First-principles data

[HSE] Na3Te4V in R3m, no. 160, 4.5 GPa: theoretical smallest valence-to-conduction band gap at the same k-point = 0.594 eV
[HISS] Ti4MoGeSi2 in Cmmm: theoretical Eg = 0.00 eV
[optB88-vdW] Ag2AuGa4 in C2/m, no. 12 (remark: doubtful: it includes the strain energy of another functional's geometry): formation energy per atom = -0.02 eV per atom
[PET-OMat-S (machine-learned potential)] ordered Sn0.25Ge0.75 in I-42d, no. 122: formation energy per atom = 0.03 eV per atom
[rev-vdW-DF2] Se6Sn2Te in P-31m, no. 162: volume = 26.8 Å³ per atom
[SG4] AgPt5Se in P4/mmm, no. 123: volume = 16.1 Å³ per atom
[TM] SnGe3SSe3 in I4mm: 50th-percentile optical transition energy = 1.856 eV
[GGA-PBEsol] ScNi6Zn in P-6m2: net magnetic moment μ = 0.18 Bohr magnetons per atom